Calculated properties

the reaction Al(C2H5)Br* → AlBr* + C2H5* on Al-terminated Al3Ta(110)
functional: RPBE//rev-vdW-DF2
remark: this method puts whole depositions too far uphill; the surface itself rearranges
reaction energy (each species adsorbed separately): 0.59 eV